{"formula": "zinc-blende GaSb", "case": "Te replacing Sb (Te_Sb), q = +1", "xc": "r²SCAN", "displacement of Te from the lattice site [Å]": 0.00}